Calculated properties

Crystal & Symmetry & Functional & Remark & Result \\
\hline
Al1 N1 Ti2 & P6$_3$/mmc, no. 194 & DFT (r2SCAN) & - & energy given off on taking up solid Ni 0.95 eV per Ni atom; mass that the first step takes up as Ni 17.2 % \\
NaTlO$_2$(10$\bar{1}$4)/rhombohedral BaTiO$_3$(11$\bar{2}$0) & - & r2SCAN+rVV10 & - & work of separation 0.871 J/m²; shortest distance across 1.77 Å; interface dipole -1.39 eV \\
Cs1 F7 Y2 & Cmmm, no. 65 & DFT (r2SCAN) & - & density 4.16 g/cm³; energy above competing phases 10 meV/atom; cohesive energy 5.70 eV/atom \\
interface of β-Ga1.5In0.5O3 with β-AlGa0.5In0.5O3 on β-Ga1.5In0.5O3(010) & - & a dielectric-dependent hybrid + SOC & - & electron barrier from the first layer into the second 0.544 eV; calculated first layer's gap 4.40 eV; calculated second layer's gap 5.00 eV \\
film of CaSi on SiGe(001) & - & DFT (r2SCAN) & - & interface energy 0.458 J/m² \\
Al(110)/Bi$_{12}$SiO$_{20}$(110) stack, fit 3 & - & r2SCAN+rVV10 with HSE06 band edges & this method failed a lab check: a barrier's change between two metals on one substrate & electron barrier 0.952 eV; hole barrier 2.42 eV \\
F-43m GaSb(110) on F-43m CdS(110) & - & r2SCAN+rVV10 & - & work of separation 1.21 J/m²; shortest distance across 2.35 Å; interface dipole -0.208 eV \\
interface of AlSb$_{0.4375}$As$_{0.5625}$ with MgTe$_{0.375}$S$_{0.625}$ on Hg$_{0.5}$Cd$_{0.5}$S(110) & - & HSE06 + SOC & this method failed a lab check: barrier for electrons & electron barrier from the first layer into the second 0.0559 eV \\
Cu(111)/TlErS$_2$(0001) & - & r2SCAN+rVV10 & this method failed a lab check: work of separation & work of separation 0.629 J/m² \\
TiSi$_2$(001) [Cmcm]/CrB(111) & - & r2SCAN+rVV10 & - & work of separation 3.47 J/m²; shortest distance across 2.10 Å; contact potential -0.709 eV \\
Ag(110)/BiFeO$_3$(11$\bar{2}$0) & - & r2SCAN+rVV10 & - & shortest distance across 2.27 Å \\
Co(0001) on TiO2(110) (brookite structure) & - & r2SCAN+rVV10 & this method failed a lab check: a work of adhesion's change between two substrates & work of separation 1.12 J/m²; work of adhesion (at most twice the metal's surface energy) 1.12 J/m²; contact angle 124 degrees \\